compound & system & theory & remark & stable charge with the Fermi level at the VBM of amorphous InGa3Zn2O8 [e] & stable charge with the Fermi level at the CBM of amorphous InGa3Zn2O8 [e] \\
\hline
substitutional carbon (C_O) with additional hydrogen near the a-HfO₂/a-InGa₃Zn₂O₈ heterointerface & 0.1 Å into the amorphous HfO2 from interface 1 & TASK & one site in one model; shallow levels aren't counted; the passivant doesn't stay bonded at the defect; includes a wider rearrangement of the stack; its depth differs with its charge & 7 & 1 \\